Simulation summary

evGW0 predicts that KZnP (P6_3/mmc) has a calculated band gap of 2.02 eV.

r2SCAN gives Pt5CdP (P4/mmm) a calculated band gap of 0.00 eV.

r2SCAN predicts that Y3MnCo8 (R-3m) has a ratio of the second-greatest to the greatest of the three principal plasma energies of 1, a share of sunlight that a flat surface absorbs of 37 %, a transmittance of daylight through a film 10 nm thick of 22 %, a plasmonic quality −ε1/ε2 at 633 nm of 0.27, a reflectance at 633 nm of 61 % and a contrast of the reflectance between polarisations at 633 nm of 5 points.

r2SCAN predicts that the BaRh2Ga2 (133) surface (Fddd) has a surface energy of 1.16 J/m².

r2SCAN+rVV10 gives CaCd2Se3 (Imm2) a density of 4.56 g/cm³, an energy above competing phases of 136 meV/atom and a cohesive energy of 3.29 eV/atom.

r2SCAN gives Zr8C3O2 (C2/m) a phonon-limited resistivity at 300 K along the best direction in r2SCAN, with any correction for spin-orbit coupling of 62.90 μΩ cm.

r2SCAN predicts that ErMnSi (Pnma) (remark: 4f moments left out) has a largest atomic moment of 3.56 μB, a magnetisation of 0.00 T, a size of the spin polarisation at Fermi level of 0.00 % and a lead of parallel spins over the best other order of -129 meV per magnetic atom.

a photodiode's simulation (drift-diffusion, with HSE06's gap and AMSET on r2SCAN's bands) predicts that chalcopyrite ZnSiP2 has a photodiode bandwidth of 20.93 GHz, a bandwidth-efficiency product of 20.93 GHz, a saturation current density of 2066.7 A/cm² and a quantum efficiency at 213 nm of 100 %.

r2SCAN gives Sc5N4 (I4/m) a shear modulus of 131 GPa and a Young's modulus of 312 GPa.

Boltzmann equation in r2SCAN predicts that Ti3SnO8 (P2) has a share of the lattice thermal conductivity that is tunnelling between modes at 300 K by the Boltzmann equation in r2SCAN of 7.70 %, a ratio of the best direction's lattice thermal conductivity to the worst's at 300 K by the Boltzmann equation in r2SCAN of 1.69, a lattice thermal conductivity in its worst direction at 300 K by the Boltzmann equation in r2SCAN of 5.64 W/(m K), a mean width of the phonons, as a share of their frequency, in r2SCAN at 300 K of 2.2 % and a mean lattice thermal conductivity in r2SCAN at 300 K of 7.77 W/(m K).

r2SCAN+U predicts that KGe2V3O9 (P6_3/mmc) has a largest atomic moment of 1.49 μB, a magnetisation of 0.00 T and a lead of parallel spins over the best other order of -4 meV per magnetic atom.

r2SCAN gives WMnB2 (Amm2) a volume of 9.6 Å³ per atom.